Calculated properties

| crystal | symmetry | system | method | density of states within about 0.2 eV of the Fermi energy [states/eV per atom] |
|---|---|---|---|---|
| PdRu3 (1 1 1) surface | Pm-3m | thickness t = 8.7 Å | r2SCAN+rVV10 | 1.471 |
| Al3Cu2 | - | (010)-oriented film, thickness ≈ 9 Å, indexed as {331} in the underlying cubic cell, In substituted for the outermost Al | PBEsol | 0.367 |